With N12-SX, we obtain for S$_{\mathrm{O}}$ (site 7 of 9) in La$_{2}$W$_{2}$O$_{9}$ (lanthanum tungsten oxide) (space group P$\bar{1}$) (1 in every 18 substituted) a calculated widest band gap in the vicinity of the Fermi level of 4.298 eV and a calculated electronic gap between occupied and empty levels of 4.298 eV.
With DD-r²SCANH, we obtain for Mg$_{\mathrm{W}}$ (site 1 of 2) in γ-tungstic oxide (1 in every 8 substituted) (remark: doubtful) a calculated widest band gap in the vicinity of the Fermi level of 0.715 eV. Experiment gives undoped WO3 (P21/c) a band gap of 2.8 eV (approximate).
With DFT-HSE06, we obtain for an atomically thin sheet of CrPd$_{2}$O$_{6}$ (chromium palladium oxide) (remark: doubtful) a calculated widest band gap in the vicinity of the Fermi level of 1.628 eV.
Calculations on neutral Sb$_{\mathrm{P}}$ (site 3 of 3) in Al$_{2}$B$_{2}$P$_{3}$Sb (space group R3m) (32-site supercell) with TM yield a calculated widest band gap in the vicinity of the Fermi level of 0.503 eV and a calculated electronic gap between occupied and empty levels of 0.503 eV.